With r²SCAN+rVV10, we obtain for SbSe2(1 1 -5) (C2/m, no. 12) an E_surf of 0.36 J/m2.

Calculations on KAl2GeAs(01-11) (P-3m1, no. 164) with r²SCAN+rVV10 yield an E_surf of 0.61 J/m2.

Calculations on the (110) surface of omeiite (OsAs2) (Pnnm) with DFT-r2SCAN yield an E_surf of 1.67 J/m2.

Calculations on TbNbO4(0 1 0) (P2/c, no. 13) with DFT-r2SCAN yield an E_surf of 0.79 J/m2.

Calculations on the (10-14) surface of ScTaBe7 (R-3m) with DFT-r2SCAN yield an E_surf of 2.58 J/m2.

With DFT-r2SCAN, we obtain for Ga4Ge3O12(4 0 1) (C2/m, no. 12) an E_surf of 1.27 J/m2.

With DFT-r2SCAN, we obtain for Zr3Al3N(1 1 1) (Fd-3m, no. 227) an E_surf of 1.70 J/m2.

Calculations on ZrSeS2(0 0 1) (P21/m, no. 11) with r²SCAN+rVV10 yield an E_surf of 0.17 J/m2.

With DFT-r2SCAN, we obtain for TaBeB(1 1 2) (I41md, no. 109) an E_surf of 3.49 J/m2.

With r²SCAN+U, we obtain for the (100) surface of spinel ZnFe2O4 (Fd-3m) (remark: may be polar) an E_surf of 1.53 J/m2.

With DFT-r2SCAN, we obtain for CeMgSbN(0 0 1) (P4/nmm, no. 129) (remark: may be polar) an E_surf of 0.96 J/m2.

Calculations on the (001) surface of ZnAlSiAsTe3 (Cm) with DFT-r2SCAN yield an E_surf of 0.33 J/m2.

With DFT-r2SCAN, we obtain for BAs3O6(1 0 1) (P21, no. 4) an E_surf of 0.42 J/m2.

With DFT-r2SCAN, we obtain for Sr3In4Ga2As6(10-12) (P63mc, no. 186) (remark: may be polar) an E_surf of 0.74 J/m2.

With r²SCAN+rVV10, we obtain for KBe4AlAsP3(0 0 1) (Imm2, no. 44) (remark: may be polar) an E_surf of 1.08 J/m2.

Calculations on FeTaTe3(1 0 0) (P21/m, no. 11) with r²SCAN+rVV10 yield an E_surf of 0.18 J/m2.

Calculations on Ga3AsS3(02-21) (R3m, no. 160) with r²SCAN+rVV10 (remark: may be polar) yield an E_surf of 0.78 J/m2.

With DFT-r2SCAN, we obtain for Os2Ga5Al(0 1 0) (Cmm2, no. 35) an E_surf of 1.77 J/m2.

With r²SCAN+rVV10, we obtain for cubic CsK2Sb(1 1 1) (alt. termination) (remark: may be polar) an E_surf of 0.40 J/m2.

Calculations on HfNb4Mo(1 1 0) (P4/mmm, no. 123) with DFT-PBEsol yield an E_surf of 2.27 J/m2.

Calculations on Y3Ta3OsIr4PtSb6(1 0 0) (Pmm2, no. 25) with DFT-r2SCAN (remark: may be polar) yield an E_surf of 1.61 J/m2.

With r²SCAN+U, we obtain for NiPtO3(0 0 1) (Pna21, no. 33) (remark: may be polar) an E_surf of 1.57 J/m2.

With DFT-r2SCAN, we obtain for Ga4ON3(3 3 1) (P-43m, no. 215) an E_surf of 0.83 J/m2.

With DFT-r2SCAN, we obtain for Sc6O5(0 2 1) (C2/m, no. 12) an E_surf of 1.39 J/m2.

Calculations on the (111) surface of PbBi2Te4 (C2/c) with r²SCAN+rVV10 yield an E_surf of 0.36 J/m2.

Calculations on FeCo4Ni2CuB4(1 0 0) (Pm, no. 6) with DFT-r2SCAN yield an E_surf of 2.80 J/m2.

Calculations on the (101) surface of Fe2Al2SiB6 (Cmmm) with DFT-PBEsol yield an E_surf of 1.51 J/m2.

With DFT-r2SCAN, we obtain for LuAl4C3N(01-12) (P3m1, no. 156) an E_surf of 1.82 J/m2.

With DFT-r2SCAN, we obtain for the (105) surface of LiHf2N3 (Immm) an E_surf of 1.55 J/m2.

Calculations on GeB2As4O11(1 0 0) (C2, no. 5) with DFT-r2SCAN yield an E_surf of 0.49 J/m2.

Calculations on Pd2AgZn(1 1 0) (I4/mmm, no. 139) with DFT-r2SCAN yield an E_surf of 1.25 J/m2.

With DFT-r2SCAN, we obtain for ScTi3N4(1 0 0) (Pm-3m, no. 221) an E_surf of 1.38 J/m2.